r2SCAN gives tetragonal Fe$_{5}$Nb$_{4}$Sc (space group #123) (+2.4% [100] uniaxial strain) a calculated band gap of 0.0 eV.

r2SCAN gives CsH₂O₈P₂Sc (space group No. 14) a shortest distance from P to its first shell of neighbours of 1.515 Å and a longest distance from P to its first shell of neighbours of 1.606 Å.

r2SCAN-L predicts that trigonal ordered PtS$_{0.2}$Se$_{1.6}$Te$_{0.2}$ (space group #156) (remark: doubtful: it includes the strain energy of another functional's geometry) has an energy of formation of -0.4 eV per atom.

r2SCAN gives tetragonal SnFe$_{5}$ (space group #123) a net moment of 2.2 μB per atom.

WC predicts that rhombohedral cupric oxide (space group #160) has a density of states within about 0.2 eV of the Fermi level of 1.156 states/eV per atom.

r2SCAN gives Ti2TaV3C4 (space group P-3m1) (at 8 GPa) a volume of 11 Å³ per atom.

HSE06 gives Al6N4PAs (space group P3m1) (remark: doubtful: it includes the strain energy of another functional's geometry) an energy of formation of -0.9 eV per atom.

r2SCAN gives IrAlO4 (space group Pmmm) (Pmmm order with 50% unlike pairs) (remark: doubtful) a density of states within about 0.4 eV of the Fermi level of 0.305 states/eV per atom, a largest spin moment on one atom of 0.502 μB and an energy relative to the I41md order of 56.65 meV/atom.

HSE06 gives MgCd4Zn3Te8 (space group P3m1) a volume of 33 Å³ per atom.

HLE17 predicts that rhombohedral GeAs$_{2}$Te$_{4}$ (space group #166) ((0001) biaxial strain, ε = +0.5%) has a calculated smallest direct gap of 0.500 eV.

SG4 predicts that trigonal Hg$_{3}$Mg$_{3}$Se$_{4}$Te$_{2}$ (space group #156) (at a pressure of 1 GPa) has a volume of 29 Å³ per atom.

PBEsol gives Be2Zn2TeS3 (space group Cm) a hole mass (harmonic mean over directions) of 0.337 m_e.

r2SCAN predicts that trigonal Mg$_{4}$Hg$_{2}$SeTe$_{5}$ (space group #156) has a bulk modulus of 40 GPa.

MGGAC predicts that tetragonal Ga$_{5}$IrNb (space group #123) (at a pressure of 5 GPa) has a calculated band gap of 0.0 eV.

HSE06+D3 predicts that Te2O2SeS (space group Pm) has a calculated smallest direct gap of 2.454 eV and a median energy of the optical transitions of 5.217 eV.

r2SCAN predicts that PbMgF4 (space group Cmcm) (remark: doubtful) has a lattice constant b of 14.33 Å.

mBEEF predicts that trigonal TiTa$_{2}$Sr$_{3}$O$_{9}$ (space group #164) (-1.6% [11$\bar{2}$0] uniaxial strain) has a volume of 13 Å³ per atom.

PET-OMat-S (machine-learned potential) gives tetragonal MnTlCsCl$_{4}$Br$_{2}$ (space group #119) a volume of 31 Å³ per atom.

HSE06 gives trigonal GaNi$_{4}$Zr$_{2}$Sb (space group #164) (+1% [1$\bar{1}$00] uniaxial strain) a volume of 15 Å³ per atom.

r2SCAN+SOC gives tetragonal Pd$_{4}$W$_{3}$V$_{5}$ (space group #107) (33% unlike-species pairs, I4mm ordering) (remark: doubtful: it includes the strain energy of another functional's geometry) an energy of formation of -0.1 eV per atom.

r2SCAN predicts that tetragonal SnAu$_{2}$Sb (space group #123) (+0.8% [110] uniaxial strain) has a volume of 23 Å³ per atom.

BEEF-vdW predicts that hexagonal HfIn$_{2}$C (space group #194) has an energy of formation of 0.8 eV per atom.

LDA predicts that PdNi2 (space group P-3m1) has a calculated band gap of 0.0 eV.

PBEsol predicts that tetragonal Ni$_{4}$Pt$_{4}$Fe$_{5}$ (space group #87) (at a pressure of 4 GPa) has a net moment of 1.3 μB per atom.

HSE06 gives monoclinic Ca$_{2}$SiSe$_{4}$ (space group #11) an energy of formation of -1.4 eV per atom.

SG4 gives triclinic ScSeCl$_{7}$ (space group #1) (remark: doubtful) a mean electron mass of 3.73 electron masses.

PET-OMat-S (machine-learned potential) predicts that cubic Ni$_{3}$SnS$_{4}$ (space group #215) has a longitudinal speed of sound in a polycrystal of 3.601 km/s, a transverse speed of sound in a polycrystal of 1.872 km/s and an elastic Debye temperature of 240.0 K.

PBEsol gives NiPtPdCu (space group F-43m) a density of 13.62 g/cm³, a mean distance to the nearest neighbour of 2.560 Å, a lattice constant a of 5.912 Å and a mean distance from the Ni site to its 8 nearest neighbours of 2.560 Å.

GLLB-SC predicts that calcite-type indium borate (+1% [1$\bar{1}$00] uniaxial strain) has a mean electron mass of 0.46 electron masses.

MS2 predicts that trigonal As$_{2}$PTe$_{3}$ (space group #164) has a calculated band gap of 0.0 eV.

PBEsol gives tetragonal Li$_{8}$Pd (space group #139) an energy of formation of -0.1 eV per atom.

SevenNet-l3i5 (machine-learned potential) predicts that monoclinic ZnCa$_{2}$Sb$_{2}$ (space group #12) has a bulk modulus of 36 GPa.